DFT results

| crystal | space group | case | method | result |
|---|---|---|---|---|
| AuBiNi | F-43m, #216 | V_{Bi}^{0}, 24-atom cell, from the pure elements | DFT-PBEsol | energy of formation 2.79 eV |
| Mo6NbV | P4/mmm, #123 | Ti_{Mo} (site 2 of 3), 1 in 24 | DFT-HSE06 | DOS within ~0.4 eV of E_F 0.457 states/eV per atom |